Calculated properties

C7H14Ag2N4S2 (#2) by r2SCAN+rVV10 → volume 10.4 Å³ per atom
alpha-Al2O3, Zn_Al-La_Al associate by HSE06 hybrid DFT (remark: La_Al–Zn_Al(+3) may not be converged; the host may rearrange around La_Al–Zn_Al(+3)) → binding energy (positive if they attract) (La_Al(+2) + Zn_Al(+1) → La_Al–Zn_Al(+3)) 0.17 eV
perovskite TiYO3 (001) (#62), outermost layer 2 O, subsurface O, from the bulk band edges by HSE06 hybrid DFT → electron affinity 0.96 eV
sulvanite-type VCu3Se4, point defect Vac_Cu, at the defect's most favorable μ limit by r2SCAN with HSE06 band edges → formation energy with Fermi level in mid gap 0.12 eV